According to a mean-field microkinetic model on r2SCAN+rVV10//rev-vdW-DF2 (worse than guessing on published processes), thermal ALD of Ni2Al3 on Al-terminated Ni2Al3(10-11) from NiCp(NO), then AlCl3, then H2 (doses: 10 Pa for 2 s then 100 Pa for 10 s then 100 Pa for 10 s, with 5 s purges) (remark: this model missed its lab check; growth from the precursor alone may be false; the model has no sink for the precursor's carbon, so any that stays limits growth; saturation is unsure, as dense layers rebuild the surface; no growth of Ni2Al3, with solid AlN favoured; that may be false, as this functional puts deposition too far uphill) has a net Al growth per cycle at 100 °C of 0.00 atoms/nm², a net Ni growth per cycle at 100 °C of 0.00 atoms/nm², a net Al growth per cycle at 200 °C of 0.00 atoms/nm², a net Ni growth per cycle at 200 °C of 0.00 atoms/nm², a net Al growth per cycle at 400 °C of -0.0062 atoms/nm² and a net Ni growth per cycle at 400 °C of 0.00 atoms/nm². According to HSE06 on r2SCAN geometries, the recoil ejection of O from the surface of monolayer of MoS2, then modified (S replaced by 2 O: 2.9 per nm²) (kick along the outward normal to the O atom, which has 1 O-Mo bond to the surface and is outermost, 1.40 nm² cell at 0 K) (remark: not checked against measurements) has a neutral O removal energy at frozen geometry of 5.66 eV. At the ωB97M-V/SMD//B3LYP-D4 with 12 explicit outer waters level, aqueous [Pd(C2HO4)(H2O)3]⁺ (square planar, singlet, ligand bound by 1 carboxyl O, protonated at carboxyl O; ligand, in any protonation state: oxalate) shows a net intrinsic atomic orbital charge of the outer-sphere water molecules of 0.50 e. At the TASK level, interstitial H near the interface of amorphous Al2O3 on monolayer WSe2 (0.4 Å into the monolayer WSe2 from interface 2, bonded to 1 O at charge +1, bonded to 1 Al at charge -1) (remark: one site in one model; includes a wider rearrangement of the stack; not converged with the cell's size; its depth differs with its charge; the same calculation in HSE06 missed its lab check) shows a trap level E_t(+1/-1) measured from E_V of the WSe2 monolayer of 1.18 eV.